First-principles data

Compound; Case; Theory; Remark; Result
α-cristobalite SiO₂(101) surface with 4.9 single silanol groups per nm²; "band of the O-H stretch of weakly hydrogen-bonded OH bonded to Si (the lower in wavenumber of 2 such; 2 modes per cell) at the reacting site before the step O-H* + MoCl5 → O-MoCl4* + HCl, computational cell 1.6 nm² in area"; r²SCAN+rVV10; -; "mean length of the stretching bonds 0.968 Å; Cartesian force constant between the bond's two atoms (along the bond) 47.1 eV/Å²; hydrogen-bond length from H to O 2.30 Å"
β-Si3N4(0001) with 6.0 NH2 and 6.0 NH per nm²; "band of the Hf-N stretch of NH2 bonded to Hf (mixed with the motion of the slab's own bonds; one mode per cell) at the reacting site after the step N-H* + N-Hf(NH2)3* → (N)2Hf(NH2)2* + NH3 (earlier: HfCl4 binds at N-H and loses Cl as HCl, then NH3 replaces the grafted group's Cl with NH2, releasing HCl (three times)), 1.5 nm² cell"; rev-vdW-DF2; the product may have lower forms; mean length of the stretching bonds 2.078 Å
amorphous InGaZnO₄ slab bearing 6.9 OH per square nanometer of surface; band of the O-H stretch of hydrogen-bonded OH bonded to Ga and In (one mode per cell) at the reacting site before the step O-H* + WF6 → O-WF5* + HF, computational cell 1.2 nm² in area; DFT (PBEsol); one small patch, and a learned potential made the glass; mean length of the stretching bonds 1.003 Å
bare monoclinic HfO2(-111); band of the C-H stretch of CH3 bonded to Si (one mode per cell) at the reacting site after the step SiMe3Cl → SiMe3* + Cl*, 1.3 nm² cell; r²SCAN+rVV10; the product may have lower forms; "mean length of the stretching bonds 1.096 Å; Cartesian force constant between the bond's two atoms (along the bond) 29.8 eV/Å²"